InNdOSe2 [P4/nmm, tetragonal] was studied in r²SCAN, where its formation energy equals -1.99 eV per atom.
Within LDA, Ag2AuHf3Zn6 [Immm, orthorhombic] (remark: doubtful: it includes the strain energy of another functional's geometry) is found to have a formation energy of -0.17 eV per atom.
As2BrO4Sm [P4/mmm, tetragonal] was studied in HSE06, where its volume equals 14.8 Å³ per atom.
NbV [Cmmm, orthorhombic] was studied in HISS, where its density of states within about 0.2 eV of the Fermi level equals 0.991 states/eV per atom and its mean Fermi velocity equals 5.240 10⁵ m/s.
Within r²SCAN, BaGaSb [P3m1, trigonal] is found to have a bulk modulus of 38 GPa.
BeBrI3Zn [P1, triclinic] was studied in rVV10, where its lattice constant a equals 5.873 Å, its lattice constant b equals 6.314 Å, its lattice constant c equals 6.972 Å, its density equals 4.322 g/cm³ and its mean distance to the nearest neighbour equals 2.387 Å.
CrPbRu2 [R-3m, rhombohedral] (using the CrRu2Sn cell parameters) was studied in GGA-PBEsol, where its mean distance to the nearest neighbour equals 2.660 Å and its mean distance from the Pb site to its 8 nearest neighbours equals 2.663 Å.
CdKLiS2 [I-4m2, tetragonal] was studied in GGA-PBEsol, where its mean electron effective mass equals 0.24 electron masses.
Within r²SCAN, CoPtSi4 [P4/mmm, tetragonal] is found to have a highest zone-centre vibration of the computed cell of 449.6 cm⁻¹.
Within r²SCAN, ordered Zn0.5Hg0.5Se [Cm, monoclinic] is found to have a lattice constant a of 15.46 Å, a lattice constant b of 4.159 Å, a lattice constant c of 7.269 Å, a density of 6.781 g/cm³, a mean distance to the nearest neighbour of 2.512 Å and a β of the conventional cell of 117.4 °.
Within mBEEF, CsH2Si [C2, monoclinic] is found to have a formation energy of -0.21 eV per atom.
Within r2SCAN+rVV10, BaIrO6Si [P312, trigonal] (under uniaxial strain of +2% in the [11-20] direction) is found to have a calculated band gap of 0.00 eV.